| compound | system | functional | remark | formation energy relative to the unstrained crystal at -1.5% hydrostatic volume strain, charge -2, Fermi energy at the valence band edge [meV] | formation energy relative to the unstrained crystal at +1.5% hydrostatic volume strain, charge -2, Fermi energy at the valence band edge [meV] | strain-induced shift in formation energy under -2% in-plane biaxial strain on (001), q = -2, EF = E_VBM [meV] | strain-induced shift in formation energy under +2% in-plane biaxial strain on (001), q = -2, EF = E_VBM [meV] | change in defect formation energy at -1% strain under uniaxial stress along [100] for charge state -2, most favorable orientation, Fermi level at the VBM [meV] | change in defect formation energy at +1% strain under uniaxial stress along [100] for charge state -2, most favorable orientation, Fermi level at the VBM [meV] |
|---|---|---|---|---|---|---|---|---|---|
| w-aluminum nitride | lithium-calcium pair (Li_{Al}–Ca_{Al}), lowest-energy configuration for each charge state | HSE06 hybrid DFT | not checked against measurements | 299 | -304 | 1128 | -1265 | 210 | -228 |